Simulation summary

We ran N12 on LiBa2RuO6 (space group Fm-3m) and found that its N(E) within ~0.2 eV of EF is 0.587 states/eV per atom.
When Pt3AgIn2 (space group P4/mmm) is calculated with DFT-LDA, the N(E) within ~0.2 eV of EF is 0.390 states/eV per atom.
When PtSi (space group C2/m) is calculated with DFT (PBEsol), the N(E) within ~0.2 eV of EF is 0.297 states/eV per atom, the Hill-averaged shear modulus GH is 31.30 GPa, the Hill Young's modulus EH is 88.75 GPa, the Poisson's ratio from the Hill-averaged bulk and shear moduli is 0.418, the isotropic aggregate VP is 4.313 km s⁻¹ and the polycrystalline shear wave velocity is 1.621 km s⁻¹.
When PdAg2Sn4 (space group C2/m) is calculated with optB88-vdW, the N(E) within ~0.2 eV of EF is 0.386 states/eV per atom.
When rock-salt PuSb (+0.75% biaxial strain in the (001) plane) is calculated with HSE06 hybrid DFT, the N(E) within ~0.2 eV of EF is 0.174 states/eV per atom, the spin polarisation of the electronic states near the Fermi level is 55.96 % and the largest local spin magnetic moment μ_spin is 4.822 μB. Experimentally, unstrained PuSb (NaCl type, Fm-3m) has an ordered moment of 0.75 μB (for Pu, ferromagnetic phase).
We ran OFR2 on NbCr3CN3 (space group P3m1) and found that its N(E) within ~0.2 eV of EF is 0.421 states/eV per atom.
We ran rev-vdW-DF2 on Ti3STe5 (space group P3m1) (on the lattice of Hf3STe5) and found that its N(E) within ~0.2 eV of EF is 0.595 states/eV per atom.
We ran DFT-LDA on Sc4Ni (space group I4/m) and found that its N(E) within ~0.2 eV of EF is 1.325 states/eV per atom.
When Ti3FeS6 (space group R-3) is calculated with DFT (PBEsol), the N(E) within ~0.2 eV of EF is 0.497 states/eV per atom.
We ran BEEF-vdW on delta-NbNi3 and found that its N(E) within ~0.2 eV of EF is 0.650 states/eV per atom.
We ran HSE06 hybrid DFT on Ti6AlPb (space group P-6m2) (remark: doubtful: the average over energy may be far from the value at the Fermi level itself, and can even change the other way) and found that its N(E) within ~0.2 eV of EF is 0.525 states/eV per atom.
When Mo4AlGeC2 (space group P-6m2) (+1.2% biaxial strain in the (10-10) plane) is calculated with HSEsol, the N(E) within ~0.2 eV of EF is 0.434 states/eV per atom, the strain energy is 5.060 meV atom⁻¹ and the mean in-plane stress σ∥ (positive = tensile) is 5.116 GPa.